Simulation summary

We ran r2SCAN+rVV10 on isolated selenium adatom on an unsupported 2H-MoS2 monolayer and found that its favored charge state with the Fermi energy at the gap centre is 0.00 e.

When Sb on S's site in free-standing monolayer 2H-WS2 is calculated with rev-vdW-DF2, the favored charge state with the Fermi energy at the gap centre is -1 e.

We ran HSE06 on free-standing 2H-MoSe2 monolayer with I at the Se site (remark: a further charge may be stable; a charge is only barely stable) and found that its favored charge state with the Fermi energy at the gap centre is 1 e, its most positive stable charge state is 1 e and its minimum stable charge state is -1 e.

We ran rev-vdW-DF2 on interstitial In inside the layer in free-standing monolayer InSe and found that its favored charge state with the Fermi energy at the gap centre is 1 e.

When isolated tin adatom on an unsupported 2H-WSe2 monolayer is calculated with r2SCAN+rVV10, the favored charge state with the Fermi energy at the gap centre is 0.00 e.

When Pd_N defect in a freestanding h-BN monolayer is calculated with r2SCAN+rVV10, the favored charge state with the Fermi energy at the gap centre is 0.00 e.

When free-standing 2H-MoTe2 monolayer with Mg at the Mo site is calculated with HSE06 (remark: a charge is only barely stable), the favored charge state with the Fermi energy at the gap centre is -1 e, the most positive stable charge state is 0.00 e and the minimum stable charge state is -2 e.

We ran rev-vdW-DF2 on an extra Si atom at an interstitial site inside free-standing monolayer MoSi2N4 and found that its favored charge state with the Fermi energy at the gap centre is 0.00 e.